First-principles data

## wurtzite GaN [P63mc, no. 186], Cd–vacancy defect pair (CdGa–VGa), net magnetization 3 μB (q = -1), 2 μB (q = -2)
HISS + one-dimensional multiphonon theory with HSE06 coupling results
remark: the spin is unsure; the pair isn't bound at some charges; from an extrapolated curve; such values missed their lab check badly, and real capture can be far faster
direct multiphonon capture cross-section at 300 K (electron capture at charge -1): 2e-24 cm²

## 4H-SiC [P63mc], P on C's site next to interstitial C, on the hexagonal site of C, net spin 0 μB at charge +1 and 1 μB at charge 0
HISS + one-dimensional multiphonon theory with HSE06 coupling results
remark: may be a broken-symmetry spin state; it has rearranged away from the named sites; the carrier moves to other atoms on the way, and a lower barrier may exist; one vibration describes it poorly; such values missed their lab check badly, and real capture can be far faster
direct multiphonon capture cross-section at 300 K (hole capture at charge 0): 8.3e-22 cm²

## m-O2Zr, interstitial C atom (C(i)), μ_tot(q = +3) = 1 μB, μ_tot(q = +2) = 0 μB, q = +2 in a metastable atomic configuration
HSE06 + one-dimensional multiphonon theory results
remark: one charge is never the lowest (negative U); other routes probably dominate; such values missed their lab check badly, and real capture can be far faster
direct multiphonon capture cross-section at 300 K (electron capture at charge +3): 3.4e-15 cm²
direct multiphonon capture cross-section at 150 K (electron capture at charge +3): 2.9e-15 cm²
direct multiphonon capture coefficient at 300 K (electron capture at charge +3): 2.3e-08 cm³/s
activation energy of the capture cross-section near 300 K (electron capture at charge +3): 0.02 eV